Simulation summary

MnFe4PtNi2 in Cm, (010) surface, 4.1 Å film
functional: DFT (LDA)
remark: doubtful: it includes the strain energy of another functional's geometry
surface energy: 2.98 J/m²

Ca4Mg3H14 in P-62m, neutral vacant hydrogen site (12-fold site), 63-atom cell, from the pure elements
functional: DFT (LDA)
remark: doubtful: it includes the strain energy of another functional's geometry
formation energy: 1.63 eV

CdI2-type SnSe2, phosphorus dopant on a tin site, 1 in 9
functional: rVV10
calculated gap between filled and empty levels: 0.000 eV

TiNiSi in F-43m
functional: DFT-PBEsol
remark: doubtful
mean electronic relative permittivity: 21.31
long-wavelength refractive index (mean over directions): 4.616

Bi2InS4Cl in C2/m, (010) surface, 5.8 Å film
functional: hybrid DFT (HSE06)
calculated band gap: 2.17 eV

Ta5Ru in P4/mmm, silver dopant on a ruthenium site, 1 in 4
functional: hybrid DFT (HSE06)
density of states within about 0.4 eV of the Fermi level: 0.675 states/eV per atom

Co2PdNi in P-6m2, (11-20) surface, 6.4 Å film
functional: DFT-PBEsol
net magnetic moment: 1.17 μB per atom

NbPt3Al2 in P4/mmm
functional: MACE-MPA-0 (machine-learned potential)
elastic constant C44: 97.76 GPa
Poisson's ratio (Hill average): 0.343
longitudinal speed of sound in a polycrystal: 4.742 km/s
transverse speed of sound in a polycrystal: 2.320 km/s
elastic Debye temperature: 314.5 K

MgAgSb in I-4c2, tellurium dopant on an antimony site, 1 in 8
functional: DFT (r2SCAN)
density of states within about 0.4 eV of the Fermi level: 0.153 states/eV per atom

TiPt2S5Se in P3m1
functional: r²SCAN+D3(BJ)
calculated gap between filled and empty levels: 0.182 eV
calculated widest gap near the Fermi level: 0.200 eV

TiMo5Al2 in P-4m2, germanium dopant on an aluminum site, 1 in 8
functional: hybrid DFT (HSE06)
density of states within about 0.4 eV of the Fermi level: 0.397 states/eV per atom

hexagonal HoH3O3
functional: DFT-PBEsol
lattice constant a: 6.234 Å
lattice constant c: 3.481 Å
density: 6.121 g/cm³
mean distance to the nearest neighbour: 1.179 Å
shortest distance between two atoms: 0.976 Å
observed: a = 6.255, c = 3.545 Å (hexagonal), density = 6.02 g/cm³

Fe3Al2Si in P6_3/mmc
functional: MACE-MPA-0 (machine-learned potential)
remark: without LO-TO splitting
highest zone-center phonon frequency: 395 cm⁻¹

ordered PbS0.4Se0.6 in Immm, (001) surface, 10.6 Å film
functional: HSEsol
ionization potential: 4.62 eV

Se2S in P1, neutral Se-on-S antisite (site 1 of 2), 36-atom cell
functional: r²SCAN+D3(BJ)
calculated widest gap near the Fermi level: 1.414 eV
calculated gap between filled and empty levels: 1.414 eV

ordered In0.3Ga0.3Al0.4P0.6Sb0.4 in Cm
functional: PET-OMat-S (machine-learned potential)
shear modulus (Hill average): 30.13 GPa
Young's modulus (Hill average): 76.70 GPa
highest zone-centre vibration of the computed cell: 418.7 cm⁻¹
energy of mixing from In3Al2P3Sb2 and Ga3Al2P3Sb2 in the R3m structure: 2.662 meV/atom
Poisson's ratio (Hill average): 0.273
Vickers hardness (empirical estimate): 4.550 GPa